Computed values

Formula  System  Functional  Remark  Result
In-Ga-O in the amorphous phase (In:Ga at. ratio 1:1)  O atom (bonded to 2 In and 1 Ga; 3.49 Å from the defect) at interstitial H (charge -1; as a hydroxyl; nearest metals Ga at 2.4 Å, Ga at 2.4 Å, Ga at 2.6 Å, In at 2.9 Å and In at 3.1 Å)  HSE06 on r2SCAN geometries  such values missed their lab check; a learned potential made the glass; it may ionize in a larger cell; metals trap two of the electrons, and in HSE06 such forms are almost never as stable as charge +1; includes a lasting rearrangement of the glass  ¹⁷O quadrupole coupling C_Q (eQV_zz/h) 5.77 MHz
a-Ga2O3  O atom (bonded to 3 Ga; 3.31 Å from the defect) at interstitial H (charge +1; as a hydroxyl; nearest metals Ga at 2.3 Å, Ga at 2.4 Å, Ga at 2.5 Å, Ga at 2.7 Å and Ga at 3.1 Å)  LAK on r2SCAN geometries  such values missed their lab check; a learned potential made the glass  ¹⁷O quadrupole coupling C_Q (eQV_zz/h) 5.31 MHz
amorphous mixed oxide of indium, gallium and zinc in the atomic proportions 2:1:1  O atom (bonded to 3 In and 1 Ga; 2.78 Å from the defect) at an O vacancy (charge +2; the missing O was bonded to 2 In and 2 Zn; nearest metals Zn at 2.2 Å, Zn at 2.4 Å, In at 2.5 Å, In at 2.7 Å and Ga at 2.9 Å)  r2SCAN meta-GGA  such values missed their lab check; a learned potential made the glass; includes a lasting rearrangement of the glass  ¹⁷O quadrupole coupling C_Q (eQV_zz/h) 2.51 MHz; EFG asymmetry parameter η 0.67
amorphous In-Ga-Zn oxide (In:Ga:Zn = 1:2:1)  O atom (bonded to 1 In and 2 Ga; 3.06 Å from the defect) at an O vacancy holding one H (charge +1; as H on metal; the missing O was bonded to 1 In, 2 Ga and 1 Zn; nearest metals Zn at 1.9 Å, In at 2.0 Å, Ga at 2.4 Å, Ga at 2.9 Å and Ga at 3.2 Å)  LAK on r2SCAN geometries  such values missed their lab check; a learned potential made the glass; includes a lasting rearrangement of the glass  ¹⁷O quadrupole coupling C_Q (eQV_zz/h) 5.37 MHz
amorphous mixed oxide of indium, gallium and zinc in the atomic proportions 1:3:6  O atom (bonded to 1 Ga and 2 Zn; to 2 Ga and 2 Zn without the defect; 3.11 Å from the defect) at interstitial H (charge -1; as a hydroxyl; nearest metals Ga at 2.4 Å, Zn at 2.5 Å, Zn at 2.6 Å, Zn at 2.7 Å and Ga at 2.9 Å)  r2SCAN meta-GGA  such values missed their lab check; a learned potential made the glass; metals trap two of the electrons, and in HSE06 such forms are almost never as stable as charge +1; includes a lasting rearrangement of the glass  ¹⁷O quadrupole coupling C_Q (eQV_zz/h) 5.55 MHz; EFG asymmetry parameter η 0.48
amorphous InGaZnO4 generated with a cooling rate of 3 K/ps  O atom (bonded to 2 In, 1 Ga and 1 Zn; 3.74 Å from the defect) at an O vacancy (charge +2; the missing O was bonded to 2 In, 1 Ga and 1 Zn; nearest metals In at 2.3 Å, Zn at 2.4 Å, In at 2.4 Å, Ga at 2.7 Å and Zn at 3.2 Å)  HSE06 on r2SCAN geometries  such values missed their lab check; a learned potential made the glass  ¹⁷O quadrupole coupling C_Q (eQV_zz/h) 4.18 MHz
amorphous mixed oxide of indium, gallium and zinc in the atomic proportions 5:1:3  O atom (bonded to 3 In and 1 Zn; to 2 In and 1 Zn without the defect; 3.54 Å from the defect) at an O vacancy (charge +2; the missing O was bonded to 4 In; nearest metals In at 2.1 Å, In at 2.4 Å, In at 2.5 Å, In at 2.6 Å and Zn at 3.7 Å)  r2SCAN meta-GGA  such values missed their lab check; a learned potential made the glass  ¹⁷O quadrupole coupling C_Q (eQV_zz/h) 2.61 MHz; EFG asymmetry parameter η 0.69
In-Ga-O in the amorphous phase (In:Ga at. ratio 1:2)  O atom (bonded to 3 Ga; 3.86 Å from the defect) (the higher in coupling of 2 such) at interstitial H (charge -1; as H on metal; nearest metals Ga at 1.5 Å, In at 3.0 Å, In at 3.0 Å, Ga at 3.1 Å and Ga at 3.2 Å)  r2SCAN meta-GGA  such values missed their lab check; a learned potential made the glass; usually not the lowest form at this charge  ¹⁷O quadrupole coupling C_Q (eQV_zz/h) 4.07 MHz; EFG asymmetry parameter η 0.76
amorphous mixed oxide of indium, gallium and zinc in the atomic proportions 1:3:2  O atom (bonded to 1 Ga and 3 Zn at 1.85 to 2.16 Å), defect-free, melt-quenched sample 1  HSE06 on r2SCAN geometries  such values missed their lab check; a learned potential made the glass  ¹⁷O quadrupole coupling C_Q (eQV_zz/h) -2.54 MHz
Ga-Zn-O in the amorphous phase (Ga:Zn at. ratio 1:2)  O atom (bonded to 1 Ga and 2 Zn; 3.72 Å from the defect) at interstitial H (charge +1; as a hydroxyl; nearest metals Zn at 2.3 Å, Zn at 2.4 Å, Ga at 2.5 Å, Zn at 2.5 Å and Zn at 2.6 Å)  HSE06 on r2SCAN geometries  such values missed their lab check; a learned potential made the glass  ¹⁷O quadrupole coupling C_Q (eQV_zz/h) 4.68 MHz
amorphous In-Zn oxide (In:Zn = 1:2)  O atom (bonded to 1 In and 3 Zn at 2.01 to 2.17 Å), defect-free, quenched sample 1  LAK on r2SCAN geometries  such values missed their lab check; a learned potential made the glass  ¹⁷O quadrupole coupling C_Q (eQV_zz/h) 3.53 MHz
amorphous In-Ga-Zn oxide (In:Ga:Zn = 1:1:2)  O atom (bonded to 2 In and 1 Ga at 1.85 to 2.22 Å), defect-free, quenched sample 5  r2SCAN meta-GGA  such values missed their lab check; a learned potential made the glass  ¹⁷O quadrupole coupling C_Q (eQV_zz/h) 5.73 MHz; EFG asymmetry parameter η 0.65
amorphous In-Ga-Zn oxide (In:Ga:Zn = 5:1:6)  O atom (bonded to 1 In, 1 Ga and 2 Zn; 3.29 Å from the defect) at an O vacancy holding one H (charge -1; as H on metal; the missing O was bonded to 1 In, 1 Ga and 2 Zn; nearest metals Zn at 1.9 Å, Ga at 1.9 Å, In at 2.2 Å, Zn at 2.3 Å and Zn at 3.4 Å)  r2SCAN meta-GGA  such values missed their lab check; a learned potential made the glass; it may ionize in a larger cell; metals trap two of the electrons, and in HSE06 such forms are almost never as stable as charge +1; the sign means little, as η is near 1  ¹⁷O quadrupole coupling C_Q (eQV_zz/h) -3.04 MHz; EFG asymmetry parameter η 0.99
amorphous In-Ga-Zn oxide (In:Ga:Zn = 4:2:3)  O atom (bonded to 1 In, 1 Ga and 1 Zn; to 1 In, 1 Ga and 2 Zn without the defect; 1.51 Å from the defect) at interstitial H (charge +1; as a hydroxyl; nearest metals Zn at 2.3 Å, In at 2.4 Å, Ga at 2.5 Å, Zn at 2.7 Å and In at 3.0 Å)  r2SCAN meta-GGA  such values missed their lab check; a learned potential made the glass; includes a lasting rearrangement of the glass; the sign means little, as η is near 1  ¹⁷O quadrupole coupling C_Q (eQV_zz/h) 2.92 MHz; EFG asymmetry parameter η 0.95
amorphous In-Ga-Zn oxide (In:Ga:Zn = 2:1:2)  O atom (bonded to 2 Ga and 1 Zn; 3.35 Å from the defect) at an O vacancy (charge +2; the missing O was bonded to 1 Ga and 3 Zn; nearest metals Ga at 1.8 Å, Zn at 2.0 Å, Zn at 2.2 Å, Zn at 2.7 Å and In at 3.6 Å)  HSE06 on r2SCAN geometries  such values missed their lab check; a learned potential made the glass  ¹⁷O quadrupole coupling C_Q (eQV_zz/h) -2.28 MHz
Ga-Zn-O in the amorphous phase (Ga:Zn at. ratio 1:5)  O atom (bonded to 4 Zn; 3.20 Å from the defect) at interstitial H (charge -1; as H on metal; nearest metals Zn at 1.6 Å, Zn at 1.7 Å, Zn at 2.2 Å, Zn at 2.8 Å and Zn at 3.2 Å)  LAK on r2SCAN geometries  such values missed their lab check; a learned potential made the glass; usually not the lowest form at this charge; includes a lasting rearrangement of the glass  ¹⁷O quadrupole coupling C_Q (eQV_zz/h) 1.32 MHz